Calculated properties

formula & system & method & min. Hf-Cl bond distance [Å] & maximum Hf–Cl bond length [Å] & Hf-H bond distance [Å] & height h above the top non-H atom of the adsorbate-free slab [Å] \\
\hline
(2×1)-reconstructed Si(100) surface with each dimer atom capped by one H & Hf atom (bonded to 4 Cl and H) of intact adsorbed HfCl4, θ = 0.85 nm⁻² & r²SCAN+rVV10 & 2.30 & 2.32 & 2.32 & 3.2 \\